{"compound": "TaSbO5", "space_group": "No. 10", "method": "MACE-MPA-0 (machine-learned potential)", "lowest Γ-point phonon frequency excluding acoustic modes (imaginary reported as negative) [cm-1]": -141.6}
{"compound": "intermetallic Ni2CuSn", "space_group": "No. 216", "method": "DFT-LDA", "remark": "doubtful: it includes the strain energy of another functional's geometry", "formation energy from the elements [eV atom⁻¹]": -0.05}